First-principles data

When a neutral interstitial nitrogen atom in Ru5Rh (P-6m2) (54-atom cell, Rh-rich) is calculated with SevenNet-0 (machine-learned potential), the E_f is 0.69 eV.